DFT results

dried non-crystalline SiO2 featuring exposed, strained Si sites and free OH groups at an areal density of 1.4 nm⁻², reaction O-H* + SnCl4 → O-SnCl3* + HCl, lateral cell area 1.45 nm², under 10 Pa of gas by transition-state theory on r2SCAN+rVV10 (remark: this method missed its lab check on sticking probabilities; one patch of a glass that a learned potential made; the slab has a lower form; with estimated vibrations) → log10 of the frequency factor for reaction of the adsorbed molecule in s⁻¹ at 250 °C 13.1, log10[k(250 °C)/s⁻¹] for the adsorbed precursor state reacting 3.4
bare W(110) surface, reaction RuCpEt(CO)2 → Ru(C5H5)Et(CO)* + CO* (RuCpEt(CO)2 = dicarbonyl(cyclopentadienyl)(ethyl)ruthenium), lateral cell area 1.13 nm², under 10 Pa of gas by transition-state theory on r2SCAN+rVV10 (remark: this method missed its lab check on sticking probabilities; a higher saddle may lie on the way; an unconfirmed saddle; with estimated vibrations) → log10 of the frequency factor for reaction of the adsorbed molecule in s⁻¹ at 250 °C 14.1, log10[k(250 °C)/s⁻¹] for the adsorbed precursor state reacting 11.9
bare Ru(0001) surface, reaction MoO2Cl2 → MoOCl* + O* + Cl* (in which further bonds part too), lateral cell area 1.01 nm², under 10 Pa of gas by transition-state theory on r2SCAN+rVV10 (remark: this method missed its lab check on sticking probabilities; a higher saddle may lie on the way; the adsorbed molecule has a nearly broken bond; the saddle may be that of another motion; with estimated vibrations) → log10 of the frequency factor for reaction of the adsorbed molecule in s⁻¹ at 250 °C 13.2, log10[k(250 °C)/s⁻¹] for the adsorbed precursor state reacting 7.1